Crystal	Space group	Method	Calculated VBM–CBM gap [eV]
HfGeAs	P4/nmm, #129	r2SCAN	0.00
Cs₄AsCl₃	P2₁, #4	HSE06	1.31